Simulation summary

## HfNbN2 (Pbcm, no. 57)
GGA-PBEsol results
bulk modulus K: 305 GPa

## LaTaSi3 (P63/mmc)
GGA-PBEsol results
bulk modulus K: 129 GPa

## Fe5PtPdNi3 (Amm2, no. 38)
GGA-PBEsol results
bulk modulus K: 212 GPa

## Pb2HgSnSe4 (P2/m, no. 10)
PET-MAD-S 1.6 (machine-learned potential) results
bulk modulus K: 51 GPa

## ordered Ba2PdTe0.75S0.25 (C2/m, no. 12)
PET-OMAD-S+D3(BJ) (machine-learned potential) results
bulk modulus K: 35 GPa

## In2Al2BAs2P3 (Cm, no. 8)
PET-OMat-S+D3(BJ) (machine-learned potential) results
bulk modulus K: 79 GPa

## ordered Sc0.25In0.25Al0.5N (R-3m, no. 166)
PET-MAD-S 1.6 (machine-learned potential) results
bulk modulus K: 224 GPa

## BaCuO2 (P4/mmm, no. 123)
GGA-PBEsol results
bulk modulus K: 113 GPa
experimental value: BaCuO2 (Im-3m): bulk modulus 114 GPa

## Ti5Co6Ni (Immm, no. 71)
GGA-PBEsol results
bulk modulus K: 206 GPa

## HfMnPd6 (P63/mmc, no. 194)
PET-OMat-S (machine-learned potential) results
bulk modulus K: 186 GPa

## Ag2Au7Cu (Pm)
PET-OMat-S (machine-learned potential) results
bulk modulus K: 122 GPa

## TaW3 (Immm, no. 71)
GGA-PBEsol results
bulk modulus K: 294 GPa